With r2SCAN+rVV10 with HSE06 band edges, we obtain for the hexagonal Ti(0001)/cubic InAs(110) contact, fit 2 (remark: this method failed a lab check: a barrier's change between two metals on one substrate) an n-SBH of -0.663 eV and a p-SBH of 0.953 eV.
With r2SCAN+rVV10 with HSE06 band edges, we obtain for the bcc Na(110)/tetragonal GeO2(110) contact (remark: this method failed a lab check: a barrier's change between two metals on one substrate) an n-SBH of 1.29 eV and a p-SBH of 2.46 eV.
With r2SCAN+rVV10 with HSE06 band edges, we obtain for the orthorhombic W2C(111)/tetragonal Ba2OTe(001) contact (remark: this method failed a lab check: a barrier's change between two metals on one substrate) an n-SBH of 0.297 eV and a p-SBH of 2.12 eV.
With r2SCAN with HSE06 band edges, we obtain for Tm on Ga2AsSb(110) (remark: this method failed a lab check: a barrier's change between two contacts on one III–V crystal; this method failed a lab check: a barrier's change between two nitrides or other such compounds on Si or Ge; 4f levels left out) an n-SBH of 0.0625 eV and a p-SBH of 0.349 eV.
Calculations on the orthorhombic NiSi(001)/orthorhombic Pb3O4(100) contact with r2SCAN+rVV10 with HSE06 band edges (remark: this method failed a lab check: a barrier's change between two metals on one substrate) yield an n-SBH of 0.0126 eV and a p-SBH of 1.73 eV.
Calculations on the oP10-CrB4(101)/orthorhombic BaCO3(101) contact with r2SCAN+rVV10 with HSE06 band edges (remark: this method failed a lab check: a barrier's change between two metals on one substrate) yield an n-SBH of 2.86 eV and a p-SBH of 3.40 eV.
With r2SCAN+rVV10 with HSE06 band edges, we obtain for the trigonal Ag2F(10-10)/trigonal CaMg2As2(10-11) contact (remark: this method failed a lab check: a barrier's change between two metals on one substrate) an n-SBH of 1.57 eV and a p-SBH of 0.269 eV.
Calculations on the A15 Nb3Au(100)/cubic MgS(100) contact with r2SCAN+rVV10 with HSE06 band edges (remark: this method failed a lab check: a barrier's change between two metals on one substrate) yield an n-SBH of 0.567 eV and a p-SBH of 3.27 eV.
With r2SCAN+rVV10 with HSE06 band edges, we obtain for Au(111)/single-layer MoSe2 (remark: this method failed a lab check: a barrier's change between two contacts, against spectra) an n-SBH of 0.737 eV and a p-SBH of 1.07 eV.
With r2SCAN+rVV10 with HSE06 band edges, we obtain for the tetragonal SrGa4(112)/cubic CsAu(110) contact (remark: this method failed a lab check: a barrier's change between two metals on one substrate) an n-SBH of -0.0993 eV and a p-SBH of 1.17 eV.
Calculations on the tetragonal Mo5Ge3(100)/monoclinic HfZrO4(001) [ferroelectric hafnia (100)] contact with r2SCAN+rVV10 with HSE06 band edges (remark: this method failed a lab check: a barrier's change between two metals on one substrate) yield an n-SBH of 1.35 eV and a p-SBH of 4.37 eV.
Calculations on the rock-salt NdSb(100)/tetragonal AlInAs2(100) [zincblende (110)] contact with r2SCAN+rVV10 with HSE06 band edges (remark: this method failed a lab check: a barrier's change between two metals on one substrate; 4f levels left out) yield an n-SBH of 0.520 eV and a p-SBH of 0.878 eV.
Calculations on the amorphous Al2Ba2O5–4H-SiC interface with r2SCAN with hybrid band edges (remark: a learned potential made the glass; this method failed a lab check: barrier for electrons) yield a CBO (barrier for electrons) of 0.776 eV.
With r2SCAN with hybrid band edges, we obtain for amorphous Al0.7Ho0.3O1.5 on GaN (remark: a learned potential made the glass; this method failed a lab check: barrier for electrons; 4f levels left out) a CBO (barrier for electrons) of 2.17 eV.
With r2SCAN+rVV10 with HSE06 band edges, we obtain for the CsCl-type SmRh(100)/trigonal GeO2(10-11) contact, fit 2 (remark: this method failed a lab check: a barrier's change between two metals on one substrate; 4f levels left out) an n-SBH of 0.343 eV and a p-SBH of 5.09 eV.
With r2SCAN+rVV10 with HSE06 band edges, we obtain for I4/mmm In(110) on R-3m KPrTe2(10-14) (remark: this method failed a lab check: a barrier's change between two metals on one substrate; 4f levels left out) an n-SBH of 0.778 eV and a p-SBH of 0.823 eV.